Calculated properties

Compound	Symmetry	Method	Result
Zr3As2	No. 62	r2SCAN meta-GGA	interband part of Im ε(ω) at a photon energy of 3 eV 13; interband part of Im ε(ω) at a photon energy of 5 eV 10
Ti4RuZn3	P4/mmm	r2SCAN meta-GGA	interband part of Im ε(ω) at a photon energy of 0.5 eV 47; interband part of Im ε(ω) at a photon energy of 0.75 eV 38; interband part of Im ε(ω) at a photon energy of 1 eV 33; interband part of Im ε(ω) at a photon energy of 1.25 eV 30; interband part of Im ε(ω) at a photon energy of 1.5 eV 31; interband part of Im ε(ω) at a photon energy of 2 eV 23
ordered LaNiGe0.5Si0.5	No. 99	r2SCAN meta-GGA	interband part of Im ε(ω) at a photon energy of 0.5 eV 29; interband part of Im ε(ω) at a photon energy of 0.75 eV 25; interband part of Im ε(ω) at a photon energy of 1 eV 27; interband part of Im ε(ω) at a photon energy of 1.25 eV 23; interband part of Im ε(ω) at a photon energy of 1.5 eV 18; interband part of Im ε(ω) at a photon energy of 2 eV 16
Ti3PO	No. 63	r2SCAN meta-GGA	interband part of Im ε(ω) at a photon energy of 3 eV 12; interband part of Im ε(ω) at a photon energy of 5 eV 10
Rb5UO5	No. 12	r2SCAN+U	interband part of Im ε(ω) at a photon energy of 0.5 eV 1.4; interband part of Im ε(ω) at a photon energy of 0.75 eV 0.45; interband part of Im ε(ω) at a photon energy of 1 eV 0.33; interband part of Im ε(ω) at a photon energy of 1.25 eV 0.21; interband part of Im ε(ω) at a photon energy of 1.5 eV 0.23; interband part of Im ε(ω) at a photon energy of 2 eV 0.70
LiPtBe4	F-43m	r2SCAN meta-GGA	interband part of Im ε(ω) at a photon energy of 0.5 eV 28; interband part of Im ε(ω) at a photon energy of 0.75 eV 28; interband part of Im ε(ω) at a photon energy of 1 eV 7.6; interband part of Im ε(ω) at a photon energy of 1.25 eV 6.5; interband part of Im ε(ω) at a photon energy of 1.5 eV 7.2; interband part of Im ε(ω) at a photon energy of 2 eV 7.1
ThRu3Si2	No. 191	r2SCAN meta-GGA	interband part of Im ε(ω) at a photon energy of 3 eV 15; interband part of Im ε(ω) at a photon energy of 5 eV 7.0
manganese disulfide (MnS2)	No. 58	r2SCAN meta-GGA	interband part of Im ε(ω) at a photon energy of 3 eV 8.7; interband part of Im ε(ω) at a photon energy of 5 eV 5.3